{"formula": "orthorhombic CaSbO2Cl", "sg": "Cmcm", "xc": "r²SCAN", "average QTAIM charge of Ca [e]": 1.63, "average QTAIM charge of Sb [e]": 1.90, "average QTAIM charge of O [e]": -1.35, "average QTAIM charge of Cl [e]": -0.83}
{"formula": "tetragonal Sc2MgH2", "sg": "I4/mmm", "xc": "r²SCAN", "average QTAIM charge of Sc [e]": 1.33, "average QTAIM charge of Mg [e]": -0.75, "average QTAIM charge of H [e]": -0.96}